Simulation summary

Within r2SCAN+rVV10, N adsorbed on clean Ge(100)-p(2×2) with tilted dimers, 1.6 atoms/nm² (1.28 nm² cell) (remark: a rebuilt layer, which a real surface needn't reach) is found to have a total number of ruptured back bonds in the cell of 3. fluorinated wurtzite ZnO(0001), with 5.6 bridging F per nm², after replacing 0.9 O per nm² by 2 F each (1.08 nm² cell) was studied in r2SCAN+rVV10 (remark: a rebuilt layer, which a real surface needn't reach; the polar slab has an unscreened field), where its total number of ruptured back bonds in the cell equals 2. initially bare α-Al2O3(0001), after adsorbing 7.3 HCl per nm² (1.37 nm² cell) was studied in r2SCAN+rVV10 (remark: a rebuilt layer, which a real surface needn't reach), where its total number of ruptured back bonds in the cell equals 3. initially unmodified, bare monoclinic ZrO$_{2}$(-111) in which 5.3 O per square nanometre have each given way to 2 Cl (1.33 nm² cell) was studied in r2SCAN+rVV10 (remark: a rebuilt layer, which a real surface needn't reach), where its total number of ruptured back bonds in the cell equals 1. Within r2SCAN+rVV10, HF/SiO$_{2}$(0001) (α-quartz, 1.4 molecules nm⁻² adsorbed on the clean siloxane-bridged surface) (1.44 nm² cell) (remark: a rebuilt layer, which a real surface needn't reach) is found to have a total number of ruptured back bonds in the cell of 2. HCl-adsorbed bixbyite In$_{2}$O$_{3}$(111) (1.7 HCl/nm², initially bare) (1.78 nm² cell) was studied in r2SCAN+rVV10, where its total number of ruptured back bonds in the cell equals 0.0. Within r2SCAN+rVV10, fluorinated TiO$_{2}$(110) (rutile, rearranged, with terminal F and μ-F) + 5.2 adsorbed HF per nm² (1.15 nm² cell) (remark: a rebuilt layer, which a real surface needn't reach; sensitive to the slab's thickness) is found to have a total number of ruptured back bonds in the cell of 18. initially bare InP(110), after adsorbing 2.7 H per nm² (1.47 nm² cell) was studied in r2SCAN+rVV10, where its total number of ruptured back bonds in the cell equals 0.0. Within r2SCAN+rVV10, hydroxylated β-Ga2O3(010), with 5.8 terminal OH and 5.8 bridging OH per nm², after adsorbing 0.7 HF per nm² (1.37 nm² cell) is found to have a total number of ruptured back bonds in the cell of 0.0. Within r2SCAN+rVV10, initially clean beta-Si$_{3}$N$_{4}$(10-10) with 3 O substituted for 2 N at each of 4.5 × 10¹⁴ sites/cm² (1.32 nm² cell) (remark: a rebuilt layer, which a real surface needn't reach; the slab may be too thin) is found to have a total number of ruptured back bonds in the cell of 6. Within r2SCAN+rVV10, initially bare NiAl(110), after adsorbing 8.7 I per nm² (0.92 nm² cell) (remark: a rebuilt layer, which a real surface needn't reach) is found to have a total number of ruptured back bonds in the cell of 6. a rearranged form of fluorinated monoclinic HfO2(-111), with F, after replacing 4.6 O per nm² by 2 F each (1.31 nm² cell) was studied in r2SCAN+rVV10 (remark: a rebuilt layer, which a real surface needn't reach), where its total number of ruptured back bonds in the cell equals 4.